According to ωB97M-V/SMD//B3LYP-D4 with no outer waters, [Cu(C₄H₄O₅)(H₂O)₅]⁰(aq) (octahedral, doublet, ligand bound by 1 carboxyl O, protonated at alcohol O; ligand, in any protonation state: L-malate) has a q_IAO(Cu) of 1.44 e, an intrinsic atomic orbital charge on the L-malate ligand of -1.57 e, a mean IAO fragment charge per aquo ligand of 0.03 e, a maximum hydrogen IAO charge of 0.439 e and a spin density condensed to the copper atom of 0.79. According to ωB97M-V/SMD//B3LYP-D4 with no outer waters, the aqueous [Cu(C₃H₄N₂)(H₂O)₂]⁺ ion (distorted T-shaped, singlet, ligand bound by 1 ring N, protonated at ring N; ligand, in any protonation state: imidazole) has a q_IAO(Cu) of 0.72 e, an intrinsic atomic orbital charge on the imidazole ligand of 0.15 e, a mean IAO fragment charge per aquo ligand of 0.06 e and a maximum hydrogen IAO charge of 0.441 e. According to ωB97M-V/SMD//B3LYP-D4 with no outer waters, [Cu(H₂PO₄)₂(H₂O)₄]⁰(aq) (octahedral, doublet, ligand bound by 2 phosphoryl O, protonated at phosphoryl O ×4; ligand, in any protonation state: phosphate) has a q_IAO(Cu) of 1.44 e, a mean IAO group charge of a coordinated H₂PO₄ unit of -0.80 e, a mean IAO fragment charge per aquo ligand of 0.04 e, a maximum hydrogen IAO charge of 0.441 e and a spin density condensed to the copper atom of 0.79. At the ωB97M-V/SMD//B3LYP-D4 with no outer waters level, the aqueous [Cu(NH₃)₄(H₂O)₂]²⁺ ion (octahedral, doublet) shows a q_IAO(Cu) of 1.34 e, an average IAO charge per NH3 ligand of 0.15 e, a mean IAO fragment charge per aquo ligand of 0.03 e, a maximum hydrogen IAO charge of 0.417 e and a spin density condensed to the copper atom of 0.69.